{"formula": "BaNaBO3", "sg": "C2/m", "xc": "r2SCAN+rVV10, harmonic", "r2SCAN frequency of the lowest optical mode at Γ (negative values denote imaginary frequencies) [cm-1]": 83, "maximum Γ-point phonon frequency ω_max (r²SCAN, no non-analytic term correction) [cm-1]": 1233, "min. cell-doubling phonon freq. (r2SCAN, imaginary as negative) [cm-1]": 37, "largest imaginary phonon frequency (r2SCAN, given as negative, 0 if none) [cm-1]": 0, "phonon cutoff frequency from r2SCAN [cm-1]": 1316, "r2SCAN phonon frequency averaged over all modes [cm-1]": 419}